Calculated properties

At the a search for hops corrected in HSE06 (with a learned potential, which alone relaxed some or all structures) level, BaBe3O4 [P6322, No. 182] (ion: Cu, by: interstitial, directions: 1) shows a migration barrier for interstitial Cu along the easiest path, by HSE06 of 1.42 eV.
At the HSE06 (on a learned potential's structures, which DFT didn't relax again where its forces were small, with any size correction from that potential's own relaxations, and in HSE06's lattice) level, Mg2Sn3O8 [P4332, No. 212] (ion: Cu, by: interstitial, directions: 1) shows a migration barrier for interstitial Cu along the easiest path, by HSE06 of 2.09 eV.
According to HSE06 (on a learned potential's structures, which DFT didn't relax again where its forces were small, with any size correction from that potential's own relaxations, and in HSE06's lattice), LaTa2O5N [Pnma, No. 62] (ion: Cu, by: interstitial, directions: 1) (remark: here with no correction for the supercell's size) has a migration barrier for interstitial Cu along the easiest path, by HSE06 of 1.46 eV.
At the a search for hops corrected in HSE06 (with a learned potential, which alone relaxed some or all structures) level, Ca3(BO3)As [P63/mmc, No. 194] (ion: Cu, by: interstitial, directions: 1) shows a migration barrier for interstitial Cu along the easiest path, by HSE06 of 0.27 eV.
According to a search for hops corrected in HSE06 (with a learned potential, which alone relaxed some or all structures), Mg3Nb6O11 [P-3m1] (ion: Cu, by: interstitial, directions: 1) (remark: here with no correction for the supercell's size) has a migration barrier for interstitial Cu along the easiest path, by HSE06 of 1.31 eV.
At the a search for hops corrected in HSE06 (with a learned potential, which alone relaxed some or all structures) level, Al4Mo2O9 [C2/m] shows a migration barrier for interstitial Cu along the easiest path, by HSE06 of 0.13 eV.
At the HSE06 (on a learned potential's structures, which DFT didn't relax again where its forces were small, with any size correction from that potential's own relaxations, and in HSE06's lattice) level, Ba3Hf2TaNbO12 [Cmmm] shows a migration barrier for interstitial Cu along the easiest path, by HSE06 of 0.56 eV.
At the HSE06 (on a learned potential's structures, which DFT didn't relax again where its forces were small, with any size correction from that potential's own relaxations, and in HSE06's lattice) level, BeB2O4 [Pc] (ion: Cu, by: interstitial, directions: 1) shows a migration barrier for interstitial Cu along the easiest path, by HSE06 of 3.93 eV.
At the a search for hops corrected in HSE06 (with a learned potential, which alone relaxed some or all structures) level, Ce2Rh2O7 [Fd-3m] (ion: Cu, by: interstitial, directions: 1) shows a migration barrier for interstitial Cu along the easiest path, by HSE06 of 1.00 eV.
According to a search for hops corrected in HSE06 (with a learned potential, which alone relaxed some or all structures), MgNiMn3O8 [R-3m, No. 166] has a migration barrier for interstitial Cu along the easiest path, by HSE06 of 1.49 eV.
At the a search for hops corrected in HSE06 (with a learned potential, which alone relaxed some or all structures) level, Y2Mo3O12 [C2/c] (ion: Cu, by: interstitial, directions: 1) shows a migration barrier for interstitial Cu along the easiest path, by HSE06 of 2.69 eV.
At the HSE06 (on a learned potential's structures, which DFT didn't relax again where its forces were small, with any size correction from that potential's own relaxations, and in HSE06's lattice) level, Y2(CN2)3 [C2/m, No. 12] shows a migration barrier for interstitial Cu along the easiest path, by HSE06 of 0.73 eV.